{"compound": "B1 magnesia", "system": "Fe_Mg defect, charge -1, spin 3/2, about D2h symmetry, nucleus: Mg with 6 O at 2.00 to 2.11 Å, 4.22 Å from the atom with the most spin, mean of 4 alike", "method": "r2SCAN on HSE06 geometries", "quadrupole coupling eQVzz/h of ²⁵Mg [MHz]": -5.30, "net spin on the atom (in its Voronoi cell) [electrons]": 0.003}
{"compound": "ZrO2:Sr,Ta (6.25 and 12.5 cat%, respectively) in the monoclinic P21/c phase", "system": "stress-free, Zr26Ta4Sr2O64 SQS supercell, one configuration", "method": "DFT-LDA", "remark": "not checked against measurements", "mean optical permittivity": 5.33}
{"compound": "amorphous In-Zn oxide (In:Zn = 2:1)", "system": "H atom (of a hydroxyl; nearest O at 0.986 and 1.67 Å; its O has Zn at 1.93 Å (which has 4 O), Zn at 2.19 Å (5 O), In at 2.44 Å (6 O)) at interstitial H (charge -1; as a hydroxyl; nearest metals Zn at 2.5 Å, Zn at 2.6 Å, In at 2.7 Å, In at 2.8 Å and In at 2.9 Å)", "method": "r²SCAN", "remark": "such values missed their lab check, which had only other elements; a learned potential made the glass; metals trap two of the electrons, and in HSE06 such forms are almost never as stable as charge +1; includes a lasting rearrangement of the glass", "quadrupole coupling C_Q of ²H [MHz]": 0.222, "field-gradient asymmetry η": 0.04}
{"compound": "diamond cubic elemental silicon", "space_group": "Fd-3m", "system": "C_i-Bi_Si, net magnetization 0 μB (q = +1), 1 μB (q = 0), metastable geometry for q = 0", "method": "HISS", "remark": "such barriers missed their lab check, and real ones can be far lower", "Marcus capture barrier (hole capture at charge 0) [eV]": 0.97}
{"compound": "α-aluminium oxide", "system": "Vac_O-Ga_Al, charge -1, spin 1/2, about C1 symmetry, nucleus: O with 4 Al at 1.85 to 2.01 Å, 2.95 Å from the atom with the most spin", "method": "r2SCAN on HSE06 geometries", "remark": "in a test radical the isotropic part was over 25% off the all-electron value", "isotropic ¹⁷O hyperfine coupling a [MHz]": -38.0, "axial ¹⁷O hyperfine coupling b (A∥ = a + 2b) [MHz]": -3.79}
{"compound": "the reaction 5 Ti(CH3CH(CH3)O)4(g) + 3 Si2H6(g) → Ti5Si3(s) + 20 CH3C(CH3)O(g) + 13 H2(g) + 3 SiH4(g)", "method": "r2SCAN+rVV10//rev-vdW-DF2", "remark": "this method missed its lab check, putting depositions too far uphill", "electronic reaction energy [eV]": 31.69, "reaction free energy with each gas at 1 bar (200 °C) [eV]": 7.97, "reaction free energy with each gas at 1 bar (300 °C) [eV]": 3.80, "reaction free energy with each gas at 1 bar (400 °C) [eV]": -0.37}
{"compound": "bare w-ZnO(10-10)", "system": "ordered monolayer of the carboxylic acid C13H10O2 (R-COOH → RCOO* + H*, R = biphenyl-4-yl, H* on a surface anion), molecular coverage 2.98 nm⁻², 1 per periodic cell", "method": "BEEF-vdW on rev-vdW-DF2 geometries", "remark": "not checked against measurements", "reaction energy per molecule (from the uncoated surface and the gas, negative if favourable) [eV]": -2.69}
{"compound": "hydroxylated monoclinic HfO2(-111), with 2.3 terminal OH and 2.3 bridging OH per nm²", "system": "Co atom (in C5H5Co; bonded to 5 C, and to 2 O of the surface) of the adsorbed product of the step O-H* + CoCp2 → O-Co(C5H5)* + CpH, coverage 0.76 per nm²", "method": "r2SCAN+rVV10", "remark": "the product may have lower forms", "shortest bond length Co-C [Å]": 2.03, "longest bond length Co-C [Å]": 2.11, "shortest bond length Co-O (to the surface) [Å]": 1.83, "longest bond length Co-O (to the surface) [Å]": 1.93, "height above the adsorbate-free surface's top heavy atom [Å]": 0.5}